Computed values

lithium zirconium telluride (LiZr₂Te₃) [P6₃/mmc], (0001) facet
functional: r²SCAN+rVV10
E_surf: 0.52 J/m²

(001) surface of Ge-containing Si at −1.5% strain and a relative H chemical potential of −0.45 eV
functional: our DFT code (LDA)
surface energy (E_surf): 0.767 J/m²
chemical potential at which the surface clears: -1.04 eV
mean surface stress: 0.716 N/m
distance to the nearest phase boundary: 0.26 eV
E_seg: -0.0283 eV

YLF (lithium yttrium tetrafluoride)
functional: r²SCAN+rVV10
D_calc: 4.05 g cm⁻³
energy above the convex hull of competing phases: 1 meV per atom
cohesive energy Ec: 5.68 eV per atom
experiment: density 3.99 g/cm³ (scheelite)

SiC: 4H-SiC with 2 N and 1 H added, and 3 C removed, in charge state +1, structure b4c2d2
functional: our DFT code (PBEsol)
ΔE vs. initial structure: -0.33 eV

RhIrCu2 [R3m]
functional: r²SCAN
mean atomic volume: 12.9 Å^3/atom

BeUO4 [Cmcm], compare: mixture
functional: LDA
volume in the local-density approximation: 11.59 Å^3/atom
LDA formation energy: -3.113 eV per atom

ytterbium hafnium zirconium antimonide (Yb₂HfZrSb₂) [P-4m2], (001) facet
functional: r²SCAN+rVV10
E_surf: 0.73 J/m²

Bi₂ScO₄Cl [P4/mmm]
functional: HSE06
computed energy gap: 2.66 eV

intermetallic Ba₂Ce₄Rh₁₁ [P-3m1]
functional: GGA-PBE
magnetization M: 0.00 μB per atom

Pd Σ5(310) with Bi
functional: VASP (PBEsol)
interfacial energy of the grain boundary: 0.693 J/m²
GB segregation energy: -0.579 eV per solute
segregation energy of the most weakly bound segregant: -0.579 eV

lanthanum platinum boride (LaPt₆B₂) [C2/m]
functional: r²SCAN
heat of formation: -0.73 eV per atom

Sr₃PO₄N [Cc]
functional: r²SCAN+U, at the excited state's structure
depth of the Eu²⁺ 5d level below the conduction band minimum: 0.81 eV